DFT results

* Cs2KGa9 (I-4m2, No. 119): r²SCAN electron DOS effective mass 0.50 m0, N_c at 300 K 8.7e+18 per cm³, energy of the next conduction band above the lowest one 0.52 eV, effective mass of holes 0.23 m0, density-of-states mass m_d* for holes 1.7 m0, effective density of states in the valence band at 300 K 5.6e+19 per cm³
* K2VSe2S (P-1, No. 2): r2SCAN+rVV10 electron DOS effective mass 3.0 m0, N_c at 300 K 1.3e+20 per cm³, energy of the next conduction band above the lowest one 0.37 eV, effective mass of holes 6.9 m0, density-of-states mass m_d* for holes 8.6 m0, effective density of states in the valence band at 300 K 6.3e+20 per cm³
* RbMgRuBr6 (P312): r2SCAN+rVV10 electron DOS effective mass 2.8 m0, N_c at 300 K 1.2e+20 per cm³, gap to the next-higher conduction band in the same spin channel 1.33 eV, exchange splitting between the conduction band minima of the two spin channels 1.20 eV, effective mass of holes 7.9 m0, density-of-states mass m_d* for holes 6.7 m0
* C4H11AuBIN2 (P-1, No. 2): r2SCAN+rVV10 electron DOS effective mass 2.4 m0, N_c at 300 K 9.1e+19 per cm³, energy of the next conduction band above the lowest one 0.31 eV, effective mass of holes 0.53 m0, density-of-states mass m_d* for holes 2.0 m0, effective density of states in the valence band at 300 K 7e+19 per cm³
* C12H17Cl2N2O3Re (P1, No. 1): r2SCAN+rVV10 electron DOS effective mass 8.8 m0, N_c at 300 K 6.5e+20 per cm³, energy of the next conduction band above the lowest one 0.01 eV, effective mass of holes 37 m0, density-of-states mass m_d* for holes 13 m0, effective density of states in the valence band at 300 K 1.2e+21 per cm³
* IrPTe (P2_1/c, No. 14): r²SCAN electron DOS effective mass 1.6 m0, N_c at 300 K 4.8e+19 per cm³, energy of the next conduction band above the lowest one 0.00 eV, effective mass of holes 0.39 m0, density-of-states mass m_d* for holes 0.68 m0, effective density of states in the valence band at 300 K 1.4e+19 per cm³
* Cs2KUCl6 (Fm-3m, No. 225): r2SCAN+U electron DOS effective mass 0.32 m0, N_c at 300 K 4.6e+18 per cm³, gap to the next-higher conduction band in the same spin channel 0.19 eV, exchange splitting between the conduction band minima of the two spin channels 0.04 eV, density-of-states mass m_d* for holes 26 m0, effective density of states in the valence band at 300 K 3.4e+21 per cm³
* RbNbTeO6 (Imma, No. 74): r²SCAN electron DOS effective mass 1.0 m0, N_c at 300 K 2.7e+19 per cm³, energy of the next conduction band above the lowest one 0.89 eV, effective mass of holes 2.5 m0, density-of-states mass m_d* for holes 5.9 m0, effective density of states in the valence band at 300 K 3.6e+20 per cm³